SrGaSiH in P3m1, +2.4% biaxial strain in the (10-10) plane, other dimensions held / PBEsol / lowest optical phonon frequency at Γ (imaginary shown as negative) 116.8 cm-1
In7P4As3 in R3m, R3m order with 29% unlike pairs / PBEsol / lowest optical phonon frequency at Γ (imaginary shown as negative) 26.42 cm-1
SrMn3O4 in Cmmm / PBEsol / lowest optical phonon frequency at Γ (imaginary shown as negative) 130.5 cm-1
ordered Mg0.75Hg0.25Se0.5Te0.5 in Amm2 / PET-OMat-S (machine-learned potential) / lowest optical phonon frequency at Γ (imaginary shown as negative) 20.91 cm-1
LuYTl6 in P4/mmm / PET-OMAD-S (machine-learned potential) / lowest optical phonon frequency at Γ (imaginary shown as negative) 41.93 cm-1
LaClAt2 in R3m / rev-vdW-DF2 / lowest optical phonon frequency at Γ (imaginary shown as negative) 48.56 cm-1
Pt5Cu3 in P4/mmm / PBEsol / lowest optical phonon frequency at Γ (imaginary shown as negative) 47.29 cm-1
Pb3S2Te in Immm / PBEsol / lowest optical phonon frequency at Γ (imaginary shown as negative) -34.18 cm-1
TiMnSb in P4/nmm / SevenNet-l3i5 (machine-learned potential) / lowest optical phonon frequency at Γ (imaginary shown as negative) 92.94 cm-1
RbKLiP in P6_3mc / PET-OMat-S (machine-learned potential) (remark: doubtful: it relaxed to a cell whose proportions differ from the given one's by over 8%) / lowest optical phonon frequency at Γ (imaginary shown as negative) 27.84 cm-1
MnGe3S4 in Pmmm / MACE-MPA-0 (machine-learned potential) (remark: not the ground state) / lowest optical phonon frequency at Γ (imaginary shown as negative) -92.76 cm-1
Rh2CoPb in I4/mmm / PET-OMat-S (machine-learned potential) / lowest optical phonon frequency at Γ (imaginary shown as negative) 123.5 cm-1